nickel monoaluminide (NiAl) (#221), under uniaxial compression along [100], all other stress components relaxed
functional: r²SCAN
remark: past the first instability in r2SCAN
relative volume change at 24% compressive strain: -9.8 %
relative volume change at 26% compressive strain: -10.7 %
relative volume change at 28% compressive strain: -11.3 %
relative volume change at 30% compressive strain: -11.0 %